[a collision-limit estimate on PBE0-D3(BJ) with Lindemann falloff] gas-phase reaction Al(C2H5)2(dmap) → Al(C2H5)2 + dmap, dmap: 1-dimethylamino-2-propoxide (remark: not checked against measurements): log10 of an upper bound on the rate constant in s⁻¹ at 300 °C, in 100 Pa of N2 = -27.4
[HSE06 ΔSCF on r2SCAN+rVV10 geometries] CH3-terminated amorphous SiO2 (4.1 Si-CH3 nm⁻²), F atom (bonded to Si of the surface) of reacted ClF3 (split into ClF (with no bond to the surface), CH3F (with CH3 from the slab, with no bond to the surface) and F (on Si)), coverage = 0.69/nm2 (remark: not checked against measurements; one small patch, and a learned potential made the glass; other products may be lower): F 1s XPS chemical shift from gas-phase ClF3 (reference averaged over its chemically distinct F atoms bonded to Cl) = -0.89 eV
[HSE06 ΔSCF on r2SCAN geometries] amorphous InGaZnO_x (In/Ga/Zn molar ratio 5/1/3), O atom (neighbours Ga at 1.87 Å (which has 5 O), In at 2.06 Å (5 O), In at 2.12 Å (5 O); 2.68 Å from the defect) at an O vacancy holding two H (charge 0; as two H on metals; the missing O was bonded to 3 In and 1 Zn; nearest metals In at 1.9 Å, In at 2.5 Å, In at 2.5 Å, Zn at 2.6 Å and In at 3.6 Å) (remark: not checked against measurements; a learned potential made the glass): ΔEB(O 1s) with respect to the pristine-film O average = -0.96 eV
[rev-vdW-DF2] substitutional Sn on one Si site 4.6 Å below the Si-terminated NiSi2(111) surface (remark: this method missed its lab check on pure metals): substitution energy E_sub (Sn from solid α-Sn, Si to solid Si) = 1.18 eV
[transition-state theory on r2SCAN+rVV10] pristine Mo(110), dicarbonyl(cyclopentadienyl)(ethyl)ruthenium adsorbed, 1.12 nm² supercell, gas pressure 10 Pa: lg θeq for molecular adsorption at 250 °C, with no reactions considered = 0.0
[PBEsol on rescaled r2SCAN geometries (VASP)] AsGa [F-43m, No. 216], C on As's site at the coherent twin boundary on (111), rotation twin, charge state -1, relative to the same bulk site on the lower-energy side of the polar boundary (remark: not checked against measurements; uncertain by about 0.005 eV from the potential step across the fault): E_seg (hexagonal stacking, 1.2 Å from the fault midplane toward the cation face) = 0.039 eV, relative defect energy ΔE at a cubic (k) site 2.1 Å from the fault mid-plane towards the anion-polar face = 0.017 eV, E_site at d = 4.5 Å from the fault center (cation-face side, cubic layer) = 0.002 eV
[PBE0-D4//rev-vdW-DF2] gaseous AlI3 in the saturated vapor over solid Al2I6, 2 formula units per primitive cell of the P21/c molecular crystal (remark: the same calculation in rev-vdW-DF2 missed its lab check on differences between like compounds; melting and decomposition are ignored; a very soft mode may overstate the entropy and pressure): gas-phase mole fraction at the 1 Torr saturation temperature = 0.14
[ωB97X-D3(BJ)] reaction of Al(CH3)2Cl with SiH2Cl2 to form Al(SiHCl2)(CH3)Cl and CH4 in the gas phase: entropy of activation at 298 K with respect to the free reactants (singlet channel, 1 bar standard state) = -162.3 J/(mol K), zero-point energy correction to the activation enthalpy from separated reactants (singlet pathway) = 0.1 kJ/mol
[r2SCAN with half a core hole] a-InGaZnO4 cooled at a rate of 270 × 10¹² K/s, O atom (of a hydroxyl; neighbours Zn at 1.97 Å (which has 5 O), In at 2.13 Å (6 O); H at 0.984 Å; 0.98 Å from the defect) at interstitial H (charge +1; as a hydroxyl; nearest metals Zn at 2.3 Å, In at 2.6 Å, Ga at 2.6 Å, Zn at 2.7 Å and In at 3.0 Å), spectrum broadened by 1 eV, photon energies calibrated using the experimental ZnO peak (remark: such values missed their lab check; a learned potential made the glass): oxygen K-edge XAS onset (0.25 Mb cross-section threshold) = 532.63 eV, center of mass of the O K-edge XAS spectrum between 528 and 548 eV = 540.10 eV, photon energy of the 1st of 4 absorption maxima at the oxygen K edge = 535.3 eV, O K-edge absorption peak energy (2nd of 4 peaks) = 539.2 eV, energy position of peak 3 of 4 in the O K-edge absorption spectrum = 541.7 eV, oxygen K-edge absorption peak energy (4th of 4 peaks) = 545.3 eV
[r2SCAN meta-GGA] amorphous InGaZnO_x (In/Ga/Zn molar ratio 2/2/1), O atom (bonded to 2 In and 1 Ga at 1.84 to 2.20 Å), quenched structure 3, no defects (remark: such values missed their lab check; a learned potential made the glass): nuclear quadrupole coupling constant C_Q of ¹⁷O = 5.34 MHz, EFG asymmetry parameter η = 0.68
[one-shot HSE06 on r2SCAN+rVV10 orbitals and geometries] slab model of the orthorhombic Pca21 ZrO2 (011) surface (free-standing, 8 cation layers), polar axis c, with 1 × (O added as a peroxide) on each face per 38 Å² cell, faces named by its polarization as cut (remark: not checked against measurements; the film left that phase as it relaxed, and what it became depends on the search; rough, as the bare film leaves this phase): chemisorption energy per O from O2 as a peroxo species on the bare film (negative when favoured) = 0.285 eV
[r2SCAN meta-GGA] Al3Sc [Pm-3m, No. 221], free-standing 3.07 nm thick (111) film, 13-atomic-layer slab, ordered N adsorption on the top side at 3.5 × 10¹⁴ atoms/cm², conduction along [10-1] at 300 K, site-projected within atomic spheres: ballistic conductance fraction on the N adatoms = 1.2 %, fraction of the ballistic conductance carried by layer 1 from the top (Al/Sc) = 5.4 %, fraction of the ballistic conductance carried by layer 2 from the top (Al/Sc) = 7.3 %, fraction of the ballistic conductance carried by layer 3 from the top (Al/Sc) = 7.0 %, fraction of the ballistic conductance carried by layer 4 from the top (Al/Sc) = 7.1 %, fraction of the ballistic conductance carried by layer 5 from the top (Al/Sc) = 8.4 %
[rev-vdW-DF2] a 5-atom Cu cluster on bare GaN(10-10), lowest form found, unreacted with the surface (remark: the same calculation in r2SCAN+rVV10 missed its lab check): per-atom dissociation energy of the supported cluster into isolated adatoms = 0.64 eV, E_(N−1) + E1 − EN (adsorbed clusters and isolated adatom) = 0.96 eV, formation energy per atom relative to the bulk metal = 0.76 eV, E_bind per atom, free-atom reference (positive = stable) = 2.84 eV, energy cost of dividing into two surface-bound clusters with 3 and 2 atoms = 0.84 eV
[transition-state theory on optB88-vdW//r2SCAN+rVV10] pristine W(110), trimethylaluminium adsorbed on a full inhibitor layer of bis(dimethylamino)dimethylsilane (bound by SiMe2(NMe2)2 → SiC4H12N* + C2H6N*; 1.3 per nm²), A = 1.48 nm² per cell (remark: not checked against measurements; with estimated vibrations): kB T² d ln k_des/dT for molecular desorption at 250 °C = 0.47 eV, log10 of the first-order rate constant for molecular desorption in s⁻¹ at 150 °C = 10.2, log10 of the first-order rate constant for molecular desorption in s⁻¹ at 250 °C = 11.3, log10 of the first-order rate constant for molecular desorption in s⁻¹ at 350 °C = 12.1
[harmonic transition-state theory on rev-vdW-DF2] reaction Ru(cymene)(chd)* → Ru(cymene)* + chd* on Ru(0001), chd: 1,3-cyclohexadiene, cymene: p-cymene (remark: this method missed its lab check on barriers; the path may rise further; only an estimate, as no saddle converged): log10 k_fwd (s⁻¹) at 200 °C = 1.4, log10 k_fwd (s⁻¹) at 300 °C = 3.4, log10 k_fwd (s⁻¹) at 400 °C = 4.9, log10 of the reverse rate coefficient in s⁻¹ per surface site at 300 °C, for unit coverages of the reacting species = -18.3, common logarithm of the reaction probability per molecule striking the surface from the gas at 300 °C = 0.0
[r2SCAN+rVV10] Ga-substituted AlN in the layered hexagonal phase, kept flat, with Ga at 50% cation-site occupancy, cell and ions relaxed to zero stress, single Al24Ga24N48 SQS cell: cell volume divided by the number of cation sites = 20.76 Å^3, unit-cell c/a ratio = 1.340
[binary-encounter-Bethe (BEB) theory on Hartree-Fock orbitals with an ωB97M-V threshold] gaseous OsOF4, name: tetrafluorooxoosmium (remark: not checked against measurements; its ionization threshold is unsure; Hartree-Fock's electronic state may differ from DFT's): rate coefficient for ionization by electron impact (Maxwell–Boltzmann distribution, k_BT_e = 2 eV) = 2.8e-17 m³/s, rate coefficient for ionization by electron impact (Maxwell–Boltzmann distribution, k_BT_e = 3 eV) = 3.4e-16 m³/s, rate coefficient for ionization by electron impact (Maxwell–Boltzmann distribution, k_BT_e = 5 eV) = 3.7e-15 m³/s, rate coefficient for ionization by electron impact (Maxwell–Boltzmann distribution, k_BT_e = 10 eV) = 3.1e-14 m³/s
[r2SCAN+rVV10] a shorted capacitor of tetragonal (P4mm) KNbO3 (001) between NbO2-ended SrNbO3(001) electrodes, 17 cation planes thick, ending in KO, cubic perovskite SrNbO3 strained to fit the film, abrupt single-domain model, polarity named as it started, at the interface that the polarization points away from (remark: not checked against measurements; the film lost most of its polarization as it relaxed): distance between the film's outermost cation plane and the first electrode plane = 2.20 Å, out-of-plane buckling of the electrode's atomic layer adjacent to the film = 0.25 Å, electrode Bader charge (half nearest the interface) = 2.54 e/nm², average net charge on the film's outermost oxygen atoms from Bader analysis = -1.20 e, z(outermost O) − z(outermost cations) in the film (z pointing outward) = 0.19 Å
[ωB97M-V//ωB97X-D3(BJ)] the gas-phase dissociation SnH2Ph⁺ → SnHPh + H⁺ (remark: not checked against measurements): energy of dissociation at 0 K = 8.63 eV
[r2SCAN+rVV10] a-SiC:H with 42 at.% H (modeled as Si40C44H60), reaction Si-Si + H2 → Si-H + H-Si of one molecule with one Si-Si bond, at one 2.29 Å bond picked for a low transition state, with the attacked Si bonded to 2 C and 2 Si, and the leaving Si to 1 H, 2 C and 1 Si at angles of 94°, 107° and 116° to the bond, at the transition state (remark: the glass is a bond-switching model; other bonds change too): imaginary frequency ν‡ with the rest of the glass network frozen = 910 cm-1, r(Si_attacked···Si_leaving) = 2.48 Å, separation between the Si under attack and the incoming molecule's attacking H = 1.94 Å, distance between the attacking H of the molecule and the transferred H = 1.06 Å, distance of the transferred hydrogen atom from the leaving silicon atom = 1.61 Å
[r2SCAN-D4//ωB97X-D3(BJ)] the gas-phase dissociative ionization e⁻ + GeHFCl2 → GeHFCl⁺ + Cl + 2 e⁻ (remark: not checked against measurements): reaction threshold energy from thermochemistry at 0 K = 12.60 eV
[rev-vdW-DF2//r2SCAN+rVV10] amorphous Ta2O5 with 4.7 OH per 100 Å² of surface, reaction Ru(chd)(CO)3 → Ru(chd)(CO)2* + CO (Ru(chd)(CO)3 = tricarbonyl(1,3-cyclohexadiene)ruthenium), A = 1.27 nm² per cell (remark: r2SCAN+rVV10 missed its lab check on barriers; a lower path may exist; one patch of a glass that a learned potential made; the slab has a lower form): reaction barrier from the adsorbed state = 1.61 eV, ΔE‡ relative to the separated reactants = 0.67 eV
[r2SCAN+rVV10] SiCl4 adsorbed on a bare NiSi(010) slab, Pnma convention with the shortest lattice constant along b, 0.89 intact molecules per nm² (remark: the thin slab distorts; the surface is metastable, as it has a lower form; at best metastable, as a reacted form is lower in r2SCAN+rVV10): slab deformation energy = 0.29 eV, ΔE_def of the adsorbate = 4.27 eV, interaction energy of the deformed adsorbate and surface = -5.96 eV, E_ads,nl (nonlocal dispersion part of the adsorption energy) = -0.57 eV, adsorption-induced change in zero-point energy = -0.01 eV, highest harmonic vibrational frequency of the adsorbate = 572 cm-1
[PBEsol + Boltzmann transport] epsilon-Cu3Sn [Pmmn, No. 59], a < b setting (remark: the same calculation in r2SCAN missed its lab check): a-axis phonon-limited resistivity at 295 K = 5.22 μΩ·cm, phonon-limited electrical resistivity along b at 295 K = 5.95 μΩ·cm, phonon-limited electrical resistivity along c at 295 K = 6.61 μΩ·cm, average electrical resistivity over crystal directions at 295 K, phonon scattering only = 5.87 μΩ·cm